Compound & Space group & Case & Method & Remark & Result \\
\hline
O vacancy in amorphous In2O3 (in cells of 150 atoms) & - & - & HISS & a learned potential made the glass; not checked against measurements & standard deviation over sites of the lowest single-hop barrier (charge +2, the vacancy moves) 0.40 eV \\
Si$_{28}$B$_{6}$P$_{4}$O$_{75}$ glass (a borophosphosilicate with Si, B and P in the atomic proportions 14:3:2) & - & reaction B-O + HBr → B-Br + H-O of one molecule with one B-O bond, single site picked for low TS energy, d(B–O) = 1.38 Å, attacked B coordination 3 O, leaving O coordination 1 B + 1 Si, ∠B–O–Si = 127° & rev-vdW-DF2 on r²SCAN+rVV10 geometries & the same calculation in r2SCAN+rVV10 missed its lab check on reaction energies; the glass is a bond-switching model & reaction energy (from the free gas and the empty glass, negative if favourable) 0.13 eV \\
decomposition of surface-bound H$_{2}$O$_{2}$ to surface-bound OOH and H on Rh(111) with 11.9 coadsorbed O atoms per nm² & - & slab area 1.01 × 10⁻¹⁴ cm² per cell & harmonic transition-state theory on r²SCAN+rVV10//rev-vdW-DF2 & the same calculation in rev-vdW-DF2 missed its lab check on clean surfaces' barriers; the slab's lower magnetic state isn't used & log10 of the forward rate constant in s⁻¹ (200 °C) 1.8; log10 of the forward rate constant in s⁻¹ (300 °C) 3.7; log10 of the forward rate constant in s⁻¹ (400 °C) 5.0; log10 of the reaction probability per collision from the gas (300 °C, if the layer doesn't block it) -4.9 \\
reaction Ir(Cp)* + O* → Ir* + cyclo[CH(O)CHCHCHCH]* on Ir(100) & - & - & optB88-vdW//rev-vdW-DF2 & this method puts whole depositions too far uphill & reaction energy (each species adsorbed separately) 0.64 eV \\
clean Si0.5Ge0.5(001)-2×1 & - & band of the rock of CH3 bonded to Si (mixed with the wag of SiH2 bonded to C and Si; 2 modes per cell) at the reacting site after the step SiH3CH3(g) → SiH2CH3* + H* (at the two atoms of one dimer (bare Si and bare Si)), 2.5 nm² cell & r²SCAN+rVV10 & the product may have lower forms & share of the named motion in the band 64 % \\
O vacancy with added F near the interface of amorphous Al$_{2}$O$_{3}$ on SnO(001) & - & within non-crystalline Al$_{2}$O$_{3}$, 1.1 Å from interface no. 1 & HSE06+D3(BJ) & one site in one model; not checked against measurements & binding energy (positive if bound) relative to a free F atom (charge +1 before and after) 7.45 eV; binding energy (positive if bound) relative to a free F atom (Fermi level at the VBM of SnO) 6.75 eV; binding energy (positive if bound) relative to a free F atom (Fermi level at mid-gap of SnO) 6.62 eV; binding energy (positive if bound) relative to a free F atom (Fermi level at the CBM of SnO) 6.50 eV \\
polar orthorhombic (Pca21) Hf$_{0.5}$Zr$_{0.5}$O$_{2}$ with N on 3.12% of the anion sites and compensating vacancies on 1.56% of the O sites & - & Hf$_{16}$Zr$_{16}$O$_{61}$N$_{2}$ SQS (one configuration), (111) film strained biaxially by 0%, collective polarization reversal, anions crossing the cation planes, Pbcm-mediated & HSE06 on r²SCAN+rVV10 geometries & not checked against measurements & switching barrier 194.5 meV per formula unit \\
Mn substituting for Co at the Si-terminated CoSi$_{2}$(111)/bilayer graphene coincidence interface & - & solute coverage of one atom per 1.10 nm², surface unit cells matched 3:7, relative rotation 10.9°, 0.1% and 0.1% strain on graphene & rev-vdW-DF2 & not checked against measurements; an idealized interface, with no sites tried inside the graphene & segregation energy from a substitutional site in bulk CoSi2 (negative if bound) (most stable site) -0.12 eV \\
alpha-Al$_{2}$O$_{3}$ & No. 167 & Nb-on-Al substitution, charge +1, spin 1/2, about C1 symmetry, nucleus: O with 3 Al at 1.86 to 1.99 Å and 1 Nb at 2.01 Å, 2.01 Å from the atom with the most spin & r²SCAN on HSE06 geometries & - & net spin on the atom (in its Voronoi cell) 0.063 electrons \\
SiHCl$_{3}$(ads) → SiHCl$_{2}$(ads) + Cl(ads) on Si-terminated TaSi$_{2}$(10$\bar{1}$2), CH$_{3}$-precovered at 7.9 nm⁻² & - & slab area 1.53 × 10⁻¹⁴ cm² per cell & harmonic transition-state theory on r²SCAN+rVV10//rev-vdW-DF2 & the same calculation in rev-vdW-DF2 missed its lab check on clean surfaces' barriers; the surface itself rearranges; the layer has a lower arrangement that the search missed; the barrier may be too high, as the path starts above the reactants' lowest state; the layer rearranges into a higher form than its reference, and a lower one may exist; the barrier may be too low, as DFT didn't follow the whole path & log10 of the forward rate constant in s⁻¹ (200 °C) -8.8; log10 of the forward rate constant in s⁻¹ (300 °C) -5.0; log10 of the forward rate constant in s⁻¹ (400 °C) -2.3 \\
interstitial hydrogen close to the interface of o-HfO$_{2}$(100) with amorphous SiO$_{2}$ & - & 4.0 Å into orthorhombic HfO$_{2}$ from interface 2, bonded to 1 O in charge state +1 and to 3 Hf in charge state -2 & HSE06 & one site in one model; the H stays a proton, with its electrons on the stack's own atoms; this method missed its lab check & isotropic Hf-177 hyperfine coupling of the atom with the most spin (charge state 0) 35.5 MHz \\
the aqueous cleavage of the Si-N bond of SiF3-N(SiH3)2 (a cluster model of silicon nitride) by HF & - & 6 further explicit waters, etchant at 1 mol/L, associative path & ωB97M-V/C-PCM//B3LYP-D4 & this method missed its lab check; ωB97M-V's Si-N barriers are far below those from measured etch rates & Gibbs energy barrier at 25 °C (largest rise from the reactants or any minimum reached first) 36.0 kJ/mol; log10 of the Eyring rate per bond in s⁻¹ (25 °C, 1 mol/L of etchant) 6.5 \\
hydroxylated hexagonal La2O3(0001), with 10.0 OH per nm² & - & band of the bend of OH bonded to three La (the higher in wavenumber of 2 such; 6 modes per cell) at the reacting site after the step O-H* + MoO2Cl2 → O-MoO2Cl* + HCl, 1.2 nm² cell & PBEsol & not checked against measurements; one of several forms of this termination; the product may have lower forms; rough, from few k-points & infrared intensity (per cell, summed over both in-plane directions) 670 km/mol \\
amorphous oxide with a metal composition of In:Ga:Zn = 1:4:1 & - & 13 non-hydroxyl O atoms (those within 4 Å of the defect) at interstitial H (charge +1; as a hydroxyl; nearest metals Zn at 2.5 Å, Ga at 2.6 Å, In at 2.6 Å, Ga at 2.8 Å and Ga at 2.8 Å) & r²SCAN & not checked against measurements; a learned potential made the glass; includes a lasting rearrangement of the glass; without the cell's charged background, about 0.2 eV higher per unit of positive charge & mean initial-state O 1s binding-energy shift (relative to the same atoms without the defect) 0.04 eV \\
4H-SiC & - & Be-on-Si substitution neighboring a Mg-on-Si substitution, Si(h)–Si(h) pair, M = 2 μB (q = 0), M = 1 μB (q = -1), metastable at q = -1 & DD-r²SCAN & the spin is unsure & mass-weighted displacement ΔQ between the charge states (0/-1) 0.77 amu^½ Å; largest displacement of an atom between the charge states (0/-1) 0.08 Å \\
bare m-HfO$_{2}$(001) surface & - & F atom (bonded to 2 Hf of the surface; F-surface Hf 2.11 to 2.12 Å) of reacted hexafluorobutadiene (split into C4F4 (on Hf and O) and 2 × F (on Hf)), surface coverage 0.95 nm⁻² & r²SCAN on r²SCAN+rVV10 geometries & the surface is metastable, as it has a lower form; other products may be lower & Bader charge of F (ground state) -0.76 e; Bader charge of F (with the core hole, counting its charge) -0.02 e; adsorbate's gain of Bader electrons with the core hole (which overstates the charge transfer) 0.18 \\
gas-phase oxidative addition TaHCp2 + SiH4 → TaH2(SiH3)Cp2 & - & - & PBE0-D3(BJ)//ωB97X-D3(BJ) & the same calculation in ωB97M-V missed its lab check on activation energies; one step's saddle wasn't found in DFT; strong spin-orbit coupling is left out & transition-state enthalpy at 298 K (relative to the separated reactants, triplet path, step 1 of 2) 71.6 kJ/mol \\
O-site vacancy in 5:1 In:Nb amorphous oxide (cation atomic ratio) & - & mean across sites & DD-PBE0 + transition-state theory with r²SCAN prefactors & a learned potential made the glass; not checked against measurements; leaves out hops that are too fast for the theory, which lowers the mean & log10 of the lowest-barrier hop's rate per second (charge +2, the vacancy moves, at 100 °C) 5.0; log10 of the lowest-barrier hop's rate per second (charge +2, the vacancy moves, at 250 °C) 6.9; log10 of the lowest-barrier hop's rate per second (charge +2, the vacancy moves, at 400 °C) 8.2 \\
ZrO$_{2}$($\bar{1}$11) (monoclinic, hydroxylated, bridging OH at 4.5 nm⁻²) & - & C atom (bonded to 3 H and N; one of 8 alike) of intact adsorbed Sn(NMe2)4, surface coverage 0.75 nm⁻² & r²SCAN+rVV10 & a bond of the surface opens & bond length C-H 1.09 Å; bond length C-N 1.47 Å; height above the adsorbate-free surface's top heavy atom 1.5 Å \\
HfZrO4 & P-1 & interstitial Cr, an ordered alloy & r²SCAN with HSE06 band edges & a lower state may be missing; less sure for a partly filled d or f shell; a charge may not be stable; the carriers may be the host's own; the host's gap may be too narrow & transition level above valence band (-1/-3) 5.31 eV; transition level below conduction band (-1/-3) 0.07 eV \\
wurtzite Zn0.67Mg0.33O with Sr on 16.7% of the cation sites & - & stress-free, one quasi-random Zn24Mg16Sr8O48 cell, single domain & r²SCAN+rVV10 & this method missed its lab check & piezoelectric constant d33 20.2 pm/V; piezoelectric constant d31 -9.7 pm/V; piezoelectric constant d15 -17.0 pm/V; piezoelectric constant d33,f of a clamped film (along c) 9.02 pm/V \\
α-cristobalite SiO2(101) with 4.9 single silanols per nm² & - & band of the rock of CH3 bonded to C (mixed with the rock of CH3 bonded to N; the highest in wavenumber of 3 such; 4 modes per cell) at the reacting site after the step O-H* + Hf(NEtMe)4 → O-Hf(NEtMe)3* + HNEtMe, 1.6 nm² cell & rev-vdW-DF2 & such values missed their lab check in r2SCAN+rVV10; the product may have lower forms & harmonic wavenumber (intensity-weighted mean) 1050 cm-1 \\
silicon-rich amorphous SiN:H network in which H makes up 13% of the atoms (Si$_{52}$N$_{56}$H$_{16}$ cell) & - & one HF molecule, site of lowest insertion energy in one supercell, nearest atom of the unperturbed glass 2.32 Å from its center, tightest contact H–N 1.67 Å, thermal motion neglected & r²SCAN+rVV10 & the glass is a bond-switching model; for the intact gas, which may also react with the glass & harmonic wavenumber of the guest with the glass held still (highest mode) 2880 cm-1; harmonic wavenumber of the guest with the glass held still (2nd highest mode) 920 cm-1; harmonic wavenumber of the guest with the glass held still (3rd highest mode) 900 cm-1; harmonic wavenumber of the guest with the glass held still (4th highest mode) 210 cm-1; harmonic wavenumber of the guest with the glass held still (5th highest mode) 100 cm-1; harmonic wavenumber of the guest with the glass held still (6th highest mode) 80 cm-1 \\
AlH2F adsorbed on Al/Ru-terminated RuAl(110) & - & - & RPBE//rev-vdW-DF2 & the same calculation in rev-vdW-DF2 missed its lab check & adsorption energy (negative if bound) -3.28 eV; formation energy (against Al(s), HF(g) and H2(g)) -3.70 eV \\